chalcopyrite MgGeAs2, point defect Ge_Mg by DD-RSH-CAM → emission FWHM at 300 K for hole capture in charge state +1 0.28 eV
ordered Ba0.8Sr0.2F2(120) slab in I4/m, #87, outermost layer Ba4SrF10, subsurface Ba4SrF10, from the bulk band edges by HSE06 → EA -0.55 eV
ordered CdSe0.5S0.5 in P3m1, #156, point defect V_Cd, 1b site (1/3, 2/3, 0.48) by r2SCAN+rVV10 with HSE06 band edges (remark: further charges may be stable) → (1-/2-) charge transition level above the VBM 1.04 eV, (1-/2-) charge transition level below the CBM 0.70 eV
ordered K1.25Na0.75MoO4 in P1, #1, point defect Na_i by HSE06 (remark: further charges may be stable) → (1+/0) charge transition level above the VBM 5.08 eV, (1+/0) charge transition level below the CBM 0.80 eV
Sr6Mg23(111) slab in Fm-3m, #225, outermost layer Mg (out of 3 Mg), subsurface Mg by r²SCAN → work function Φ 3.38 eV
Ba2NdSbO6 in R-3, #148, point defect V_O by DD-RSH-CAM (remark: further charges may be stable; 4f levels left out) → (2+/0) charge transition level above the VBM 3.91 eV, (2+/0) charge transition level below the CBM 3.23 eV
Ag3AsSe4(110) slab in I-42m, #121, outermost layer Se, subsurface 2 Ag and, on the other side, outermost layer AgAsSe2, subsurface Se by r2SCAN+rVV10 → average surface energy 0.42 J m⁻², mean tensile surface stress averaged over in-plane directions 1.1 N/m
Ca2Pt3O8 in R-3m, #166, point defect F_O, 18h site at (0.15, 0.85, 0.24) by r2SCAN with HSE06 band edges → (1+/0) charge transition level above the VBM 1.45 eV, (1+/0) charge transition level below the CBM 1.46 eV, (0/1-) charge transition level above the VBM 2.10 eV, (0/1-) charge transition level below the CBM 0.82 eV